First-principles data

gaseous ethylene glycol, O atom (bonded to H and C; O-C 1.43 Å), single molecule in vacuum / HSE06 ΔSCF on r2SCAN+rVV10 geometries / vacuum-referenced O 1s core-level binding energy calibrated against one experimental peak: 539.17 eV / shift in O 1s core ionisation energy relative to oxygen attached to 2 H in H2O gas: -0.73 eV
hydroxylated anatase TiO2(001) at a terminal OH coverage of 4.7 nm⁻², surface O atom (bonded to 3 Ti; 3.5 Å below the surface's top heavy atom) / r2SCAN ΔSCF on r2SCAN+rVV10 geometries (remark: the real surface's full reconstruction is left out) / vacuum-referenced O 1s core-level binding energy calibrated against one experimental peak: 535.63 eV